gas-phase conversion of PtCl₂(CO)₂ to PtClI(CO)₂ via protonolysis by HI with release of HCl by ωB97M-V//ωB97X-D3(BJ) => Eckart tunneling factor at the highest transition state (100 °C) 1.4, Eckart tunneling factor at the highest transition state (200 °C) 1.3, Eckart tunneling factor at the highest transition state (300 °C) 1.2, Eckart tunneling factor at the highest transition state (400 °C) 1.1
amorphous In-Zn oxide (In:Zn = 1:2), O atom (neighbours Zn at 1.92 Å (which has 4 O), In at 2.20 Å (6 O), In at 2.28 Å (6 O), In at 2.31 Å (6 O); H at 2.24 Å; 2.24 Å from the defect) at interstitial H (charge 0; as H on metal; nearest metals Zn at 1.7 Å, Zn at 1.8 Å, In at 2.3 Å, In at 2.7 Å and Zn at 3.5 Å) by LAK on r2SCAN geometries (remark: a learned potential made the glass; this form is never the stable one in HSE06) => isotropic ¹⁷O hyperfine coupling -48.3 MHz, principal ¹⁷O hyperfine value (smallest in size) -26.3 MHz, principal ¹⁷O hyperfine value (middle in size) -26.6 MHz, principal ¹⁷O hyperfine value (largest in size) -92.1 MHz
melt-quenched amorphous InGaZnO₄ (quench rate 270 K/ps), 11 O atoms (those within 4 Å of the defect) at an O vacancy holding one H (charge +1; as H on metal; the missing O was bonded to 1 In and 2 Ga; nearest metals Ga at 1.8 Å, Ga at 2.0 Å, In at 2.5 Å, In at 3.2 Å and Zn at 3.2 Å) by DFT (r2SCAN) (remark: not checked against measurements; a learned potential made the glass; includes a lasting rearrangement of the glass; without the cell's charged background, about 0.2 eV higher per unit of positive charge) => mean initial-state O 1s binding-energy shift (relative to the same atoms without the defect) 0.34 eV
bcc Mo(100) roughened by a two-layer-high mound of about one monolayer of its own atoms, 159 Å² surface cell by LAK + Boltzmann transport (remark: the same calculation in r2SCAN missed its lab check; the bare face reconstructs in this cell) => diffuseness 1 - p of electron scattering (share of drift momentum lost, 0 if specular) 0.893, added resistivity times thickness per surface of a thick film 12.01 μΩ cm nm
TiO₂ in the rutile structure with Sr on 1 of the Ti sites and 1 O site left vacant in 16 formula units, clamped single-domain crystal at 0 K, lowest-energy atomic arrangement found, optimized at zero stress, space group Cm, referred to ideal rutile axes a ≤ b by DFT-PBEsol (remark: the same calculation in r2SCAN+rVV10 missed its lab check; the rutile cell is partly reconstructed; the rutile cell can't hold a distortion that may lower it; the field probably drives it into or near another form; the cell is polar, so this may be a frozen ferroelectric's response; undoped rutile TiO2 comes out much too soft) => permittivity between fields of ±1 MV/cm (along c) 230, polarization induced by 1 MV/cm (along c, in the stiffer sense) 12.96 μC/cm², energy density stored at 1 MV/cm (along c, in the stiffer sense) 6.01 J/cm³, polarization induced by 1 MV/cm (along c, in the softer sense) 27.68 μC/cm², energy density stored at 1 MV/cm (along c, in the softer sense) 14.06 J/cm³
rutile SnO₂ (P4₂/mnm), V_O-Zn_Sn complex, q = 0 by DFT (r2SCAN) (remark: such values missed their lab check) => initial-state O 1s binding-energy shift from the perfect crystal (one atom 3.8 Å from the defect's centre) 0.47 eV, initial-state O 1s binding-energy shift from the perfect crystal (one atom 3.9 Å from the defect's centre) 0.45 eV, initial-state O 1s binding-energy shift from the perfect crystal (one atom 4.1 Å from the defect's centre) 0.17 eV
Pca2_1 HfO₂ (010) slab in vacuum (8 cation layers), c as the polar axis, unpassivated by r2SCAN+rVV10 (remark: not checked against measurements) => spacing between cation layers 1 and 2 (counted from the surface, mean of both faces) 2.250 Å, spacing between cation layers 2 and 3 (counted from the surface, mean of both faces) 2.691 Å, spacing between cation layers 3 and 4 (counted from the surface, mean of both faces) 2.319 Å, spacing between cation layers 4 and 5 (counted from the surface, mean of both faces) 2.689 Å
Ca/Ti co-substituted wurtzite AlN with cation-site fractions of 8.33% Ca and 8.33% Ti, (0001) film, equibiaxial strain -2%, one SQS realization (Al₄₀Ca₄Ti₄N₄₈), single polarization domain by r2SCAN+rVV10 (remark: this method missed its lab check) => piezoelectric constant d33,f of a clamped film (along its normal) 3.58 pm/V
N(Ga)2(Al) dangling-bond defect near the interfaces of Si₃N₄ with the polar faces of Al₀.₂₅Ga₀.₇₅N, 1.0 Å into the Al0.25Ga0.75N from interface 2, the N face, (000-1), of Al0.25Ga0.75N against Si3N4, total charge 0, reaction: N-H + H′2 → N-H′ + HH′ by r2SCAN + harmonic transition-state theory (remark: one path at one site in one model; an end point may not be fully relaxed; more than one step, with one saddle converged; only H's modes are counted; no tunnelling; not checked against measurements) => kinetic isotope effect on the forward rate, hydrogen over deuterium (at 125 °C) 1.9, kinetic isotope effect on the forward rate, hydrogen over deuterium (at 400 °C) 1.9
amorphous 1:1:4 indium-gallium-zinc oxide, Zn atom (bonded to 4 O at 1.95 to 1.99 Å) (the higher in coupling of 2 such), pristine, quenched model 1 by HSE06 on r2SCAN geometries (remark: such values missed their lab check; a learned potential made the glass) => quadrupole coupling C_Q of ⁶⁷Zn 2.9 MHz
hydroxylated m-ZrO₂(1̄11) with 4.5 bridging OH/nm², reaction C5H7O2* + H* → Hacac at a full inhibitor layer of acetylacetone (enol) (bound by Hacac + OH* → C5H7O2* + H2O; 3.0 per nm²), in-plane cell area 1.33 nm² by transition-state theory on r2SCAN+rVV10 (remark: this method missed its lab check on layers' densities and losses; a higher saddle may lie on the way; from a constrained structure, not a true saddle; the loss may only thin the layer; with estimated vibrations) => log10 of the net rate per site in s⁻¹, ignoring competing reactions (150 °C) -21.4, log10 of the net rate per site in s⁻¹, ignoring competing reactions (250 °C) -14.8, log10 of the net rate per site in s⁻¹, ignoring competing reactions (350 °C) -10.2, log10 of the net rate per site in s⁻¹, ignoring competing reactions (450 °C) -6.9
surface reaction HCN_ads → CH_ads + N_ads on single-crystal Ru(101̄1) by harmonic transition-state theory on optB88-vdW//rev-vdW-DF2 (remark: the same calculation in rev-vdW-DF2 missed its lab check on barriers) => log10 of the forward rate constant in s⁻¹ (200 °C) 3.9, log10 of the forward rate constant in s⁻¹ (300 °C) 5.6, log10 of the forward rate constant in s⁻¹ (400 °C) 6.7, log10 of the backward rate constant in s⁻¹ (300 °C, per site at unit coverages) -4.3, log10 of the reaction probability per collision from the gas (300 °C) 0.0
rutile (TiO₂), Ruᵢ defect by DD-RSH-CAM => distance from the Ru atom to its nearest neighbour, O (charge +6) 1.81 Å, distance from the Ru atom to its nearest neighbour, O (charge +5) 1.86 Å, distance from the Ru atom to its nearest neighbour, O (charge +4) 1.87 Å, distance from the Ru atom to its nearest neighbour, O (charge +3) 1.97 Å, distance from the Ru atom to its nearest neighbour, O (charge +2) 1.99 Å, distance from the Ru atom to its nearest neighbour, O (charge +1) 1.99 Å
bare GaN(10-10), etch step *NH2 + *NH → *N + NH3(g) (NH3 forming from NH2 and a neighbouring NH; once the site has reacted with 3 HF), 0.99 nm² cell by r2SCAN+rVV10 (remark: the initial surface may have a lower form) => highest occupied level of the slab (before the step, relative to vacuum) -7.12 eV, lowest unoccupied level of the slab (before the step, relative to vacuum) -5.05 eV
amorphous Ta2O5 with 4.7 OH per nm², carrying the product of O-H* + Ru(dmbd)(CO)3 → O-Ru(CO)3(dmbd·H)*, reaction Ru(CO)3(dmbd·H)* + H2 → RuH(CO)3(dmbd·H)* + H* (with that H on an atom that held the fragment), 1.27 nm² cell, gas at 10 Pa by transition-state theory on HSE06-D3(BJ)//r2SCAN+rVV10 (remark: not checked against measurements; a by-product's leaving isn't counted; a product has no bond to the surface, and might desorb; one patch of a glass that a learned potential made; other bonds change too; the precursor's own reaction is doubtful; the product can fall back, so it assumes a further step that takes 1 s; the saddle may be that of another motion; the slab has a lower form; with estimated vibrations) => log10 of the net rate per site in s⁻¹, ignoring competing reactions (150 °C) -8.5, log10 of the net rate per site in s⁻¹, ignoring competing reactions (250 °C) -8.9, log10 of the net rate per site in s⁻¹, ignoring competing reactions (350 °C) -9.3, log10 of the net rate per site in s⁻¹, ignoring competing reactions (450 °C) -9.6
uncovered (111) face of CoSi₂ with a terminal silicon–cobalt–silicon trilayer, C atom (bonded to 3 H and C; one of 4 alike) of intact adsorbed SiH2(NEt2)2, surface coverage 0.91 nm⁻² by r2SCAN on r2SCAN+rVV10 geometries (remark: partly dissociated, with a bond stretched by over 18%; at best metastable, as a reacted form is lower) => Bader charge of C (ground state) 0.00 e, Bader charge of C (with the core hole, counting its charge) -1.11 e, adsorbate's gain of Bader electrons with the core hole (which overstates the charge transfer) 0.42, range of the initial-state C 1s shifts over the like atoms (highest less lowest) 0.19 eV